Calculated properties

optB88-vdW//rev-vdW-DF2 predicts that SiHCl2 coadsorbed with a pre-existing CH3 adlayer (10.3 per nm²) on Si-terminated C54-TiSi2(111) (1.36 nm² surface supercell) (remark: the same calculation in rev-vdW-DF2 missed its lab check on clean surfaces; the surface itself rearranges; includes a transfer of charge that depends on the cell, and is probably overstated; the layer has a lower arrangement that the search missed; may include a further rebuilding of the surface) has an E_form (ref. HCl(g), SiH4(g), H2(g)) of -0.78 eV.
rev-vdW-DF2 gives adsorbed AlH(CH3) on CoAl(110) (mixed Al/Co termination, CH2CHCH2 precoverage 3.3 nm⁻²) (0.91 nm² surface supercell) (remark: this method missed its lab check on clean surfaces) a reaction energy for formation from Al(s) and CH4(g) of -1.49 eV and a ΔE_ads relative to the clean surface (positive = weaker adsorption) of 0.06 eV.
HSE06 gives an In vacancy near the interface of Al2O3 on In-terminated InP(001) (9.4 Å into the InP from interface 2, the lower cation-terminated (001) face of InP against Al2O3, at a site bonded to 4 P, Fermi level at the VBM of InP, against tetragonal In) (remark: one site in one model; the defect moves or rebonds away from this site; a hybrid's energy for a metal is a doubtful reference; not checked against measurements) a formation energy of the +1 charge state of 2.59 eV, a formation energy of the 0 charge state of 3.82 eV and a formation energy of the -1 charge state of 5.12 eV.
rev-vdW-DF2 predicts that Al(MeCp)Cl adsorbed on Al-terminated D023-ZrAl3(110) (remark: this method missed its lab check) has an E_f (vs. Al(s), CH4(g), HCl(g), H2(g)) of 3.53 eV.
optB88-vdW//rev-vdW-DF2 gives COOH adsorbed on Al/Cu-terminated η2-CuAl(001) (axes b < c < a) (remark: the same calculation in rev-vdW-DF2 missed its lab check) an E_form (ref. H2O(g), CH4(g), H2(g)) of 0.55 eV.
HSE06 gives an O vacancy near the interface of nitrided SiO2 on Si(001) (0.1 Å into the amorphous SiO2 from interface 1, at a site bonded to 2 Si, Fermi level at the VBM of Si, against O2 molecules) (remark: one site in one model; not checked against measurements) a formation energy of the 0 charge state of 4.94 eV.
rev-vdW-DF2 predicts that Rh(cyclo[C(CH2)CHCHCHCH]) adsorbed on Rh(211) precovered with 5.6 O per nm² (1.07 nm² cell) (remark: this method missed its lab check on clean surfaces; the search may have missed a lower arrangement of the layer) has a formation energy w.r.t. Rh(s) + CH4(g) + H2(g) of 5.06 eV.
HISS gives V_Al near the SiO2/Al0.25Ga0.75N interface on the polar faces of Al0.25Ga0.75N (3.1 Å into the Al0.25Ga0.75N from interface 1, the metal face, (0001), of Al0.25Ga0.75N against SiO2, at a site bonded to 4 N, Fermi level at the VBM of Al0.25Ga0.75N, against fcc Al) (remark: one site in one model; includes a wider rearrangement of the stack; not converged with the cell's size; a hybrid's energy for a metal is a doubtful reference; not checked against measurements) a formation energy of the -3 charge state of 15.85 eV.
RPBE//rev-vdW-DF2 predicts that Ir(CH2CHCHCH2)Cp adsorbed on Ir(111) precovered with 5.6 NH per nm² (1.61 nm² cell) (remark: the same calculation in rev-vdW-DF2 missed its lab check on clean surfaces; the layer has a lower arrangement that the search missed; the search may have missed a lower arrangement of the layer) has a formation energy (against Ir(CH2CHCHCH2)Cp(g)) of 0.15 eV.
rev-vdW-DF2 gives CHCCHCC on the Al/Ru-terminated (110) surface of RuAl (remark: this method missed its lab check) a formation energy (reference species: CH4(g), H2(g)) of 5.82 eV.
HSE06 gives nitrogen interstitial close to the amorphous HfO2/amorphous InGaZn4O7 interface (0.6 Å into the amorphous HfO2 from interface 2, bonded to 3 O at charge +5, bonded to 1 Hf + 1 In + 1 O + 1 Zn at charge -1, Fermi level at the VBM of amorphous InGaZn4O7, against N2 molecules) (remark: one site in one model; its depth differs with its charge; not checked against measurements) a formation energy of the +2 charge state of -1.17 eV.
optB88-vdW//rev-vdW-DF2 gives CH3N(CH3)CH2CH2NCH3/NiAl(100) (Al-terminated) (remark: the same calculation in rev-vdW-DF2 missed its lab check) an E_form (ref. CH4(g), NH3(g), H2(g)) of 2.55 eV.
optB88-vdW//rev-vdW-DF2 gives atomic H on CsCl-type RuSi (110), Ru/Si termination, Cl precoverage 8.2 nm⁻² (0.97 nm² surface supercell) (remark: the same calculation in rev-vdW-DF2 missed its lab check on clean surfaces; the surface itself rearranges; the layer rearranges into a lower form than its reference; the search may have missed a lower arrangement of the layer) a ΔEf (vs. H2(g)) of 0.16 eV and a ΔE_ads relative to the clean surface (positive = weaker adsorption) of 0.35 eV.
r2SCAN predicts that Cl interstitial in amorphous In-Ga-O (In:Ga = 1:5) (averaged over sites, Fermi level at EC, chemical potential from ½Cl2) (remark: a learned potential made the glass; not checked against measurements) has an energy required to form the defect in charge state -1 of -0.93 eV.
HSE06 gives an O vacancy holding one H in amorphous In-Si oxide (In:Si = 14:1) (mean over 3 sites with 3 In around the site, Fermi level at the conduction band minimum, against ½O2 and ½H2) (remark: a learned potential made the glass; not checked against measurements) an energy required to form the defect in charge state +1 of 2.37 eV.
r2SCAN gives a single silicon vacancy near the boundary between SiO2 and (001) Si0.75Ge0.25 epitaxially strained to Si (depth 5.0 Å in Si0.75Ge0.25 from interface 1, site bonded to 1 Ge and 3 Si, EF at VBM of Si0.75Ge0.25, relative to Si) (remark: one site in one model; not converged with the cell's size; not checked against measurements) a formation energy of the +1 charge state of 3.43 eV and a formation energy of the -1 charge state of 3.40 eV.